1. ZnBeTe2 in P-4m2, temperature: 300: Boltzmann equation in the hybrid HSE06 mean lattice thermal conductivity at 300 K by the Boltzmann equation in HSE06 20.39 W/(m K), lattice thermal conductivity in its worst direction at 300 K by the Boltzmann equation in HSE06 17.96 W/(m K), ratio of the best direction's lattice thermal conductivity to the worst's at 300 K by the Boltzmann equation in HSE06 1.20, mean width of the phonons, as a share of their frequency, at 300 K by the Boltzmann equation in HSE06 0.50 %, share of the lattice thermal conductivity that is tunnelling between modes at 300 K by the Boltzmann equation in HSE06 0.20 %